Simulation summary

Calculations on monoclinic ZrO2 (P21/c) (epitaxially strained to the (001) plane of the polar phase at -1% biaxial strain, in its own lowest-energy orientation) with r2SCAN (remark: not checked against measurements) yield a shortest lattice parameter of the pseudocubic cell of 5.021 angstrom, an intermediate pseudocubic lattice constant of 5.233 angstrom and a pseudocubic long-axis length of 5.351 angstrom.
With transition-state theory on r2SCAN+rVV10, we obtain for one CO2 molecule in H-free amorphous silicon oxycarbide with 9 at.% C (Si42C10O64 model) (in the ring of 7 Si and 7 O forming one cell's limiting constriction, whose centre lies 2.27 Å from the nearest atom of the undistorted network, shortest contact 2.43 Å for C···O) (remark: not checked against measurements; the glass is a bond-switching model; may hold only below about 10^3 Pa; for the intact gas, which may also react with the glass; uncertain by an order of magnitude or more; a real film may be far more permeable) a common logarithm of that cell's permeation coefficient in mol/(m s Pa) for a dilute gas at 25 °C of -27.9.